Task: estimate the MACE-MPA-0 (machine-learned potential) result for AlInAsSb (P3m1).
Answer: mean atomic volume 29.4 Å^3/atom

Q: What does DFT (r2SCAN) give for Heusler AlRu2Ti (Fm-3m)?
A: The mean atomic volume is 13.9 Å^3/atom.